Computed values

Task: estimate the PBEsol result for WMoO6 [P4/mmm] (at 3 GPa).
Answer: computed energy band gap 0.0 eV

Task: estimate the PBEsol result for Ag3Al5 [Amm2] (+0.75% uniaxial strain along [001]).
Answer: computed energy band gap 0.0 eV

Task: estimate the LDA result for Sn2CSi5 [Cm].
Answer: computed energy band gap 0.0 eV

Q: What does HSE06@PBE give for BAlN2 [P-4m2]?
A: The computed energy band gap is 4.4 eV.